Computed values

| formula | symmetry | case | theory | remark | formation energy [eV] |
|---|---|---|---|---|---|
| Ge5Si7C4 | P1, no. 1 | neutral vacancy on the Si sublattice (site 1 of 7), 32-atom host supercell, chemical potentials taken from the elemental phases | DFT (LDA) | doubtful: it includes the strain energy of another functional's geometry | 0.86 |
| CdZn7S6Te2 | P3m1, no. 156 | neutral vacancy on the S sublattice (site 3 of 6), 48-atom host supercell, chemical potentials taken from the elemental phases | PET-OMat-S (machine-learned potential) | - | 3.29 |
| ScIn4AlN6 | C2 | neutral Sc-on-In antisite (site 4 of 4), 36-atom cell, from the pure elements | r2SCAN+D3(BJ) | doubtful: it includes the strain energy of another functional's geometry | -3.53 |
| Ni6BSn2 | Fm-3m, no. 225 | neutral B-on-Ni antisite defect, 36-atom host supercell, chemical potentials taken from the elemental phases | hybrid DFT (HSE06) | doubtful: it includes the strain energy of another functional's geometry | 1.34 |
| ScZnGa5 | P4/mmm, no. 123 | neutral vacancy on the Zn sublattice, 28-atom host supercell, chemical potentials taken from the elemental phases | PET-OMat-S (machine-learned potential) | - | -0.19 |
| Nb8CN3 | P-3m1, no. 164 | neutral vacancy on the C sublattice, 48-atom host supercell, chemical potentials taken from the elemental phases | r2SCAN+SOC | - | 3.13 |
| BaPtBiO6 | P312 | neutral Pt interstitial, 27-atom cell, from the pure elements | hybrid DFT (HSE06) | doubtful: it includes the strain energy of another functional's geometry | -3.48 |
| Au8CuGe2 | C2/m | neutral Cu-on-Ge antisite, 33-atom cell, from the pure elements | r2SCAN+SOC | doubtful: it includes the strain energy of another functional's geometry | -0.46 |
| Y3Pt8Cu | Cm, no. 8 | neutral vacancy on the Pt sublattice (site 3 of 4), 36-atom host supercell, chemical potentials taken from the elemental phases | DFT (PBEsol) | - | 2.27 |
| scheelite-type YVO4 | - | neutral vacancy on the vanadium sublattice, 24-atom host supercell, chemical potentials taken from the elemental phases | DFT (PBEsol) | - | 16.39 |
| NiAuIn4 | P4/mmm, no. 123 | neutral vacancy on the Ni sublattice, 24-atom host supercell, chemical potentials taken from the elemental phases | DFT (PBEsol) | - | 0.95 |
| AgCuZn2 | I-4m2 | neutral Zn vacancy (site 2 of 2), 36-atom cell, from the pure elements | PET-OMat-S (machine-learned potential) | - | 0.59 |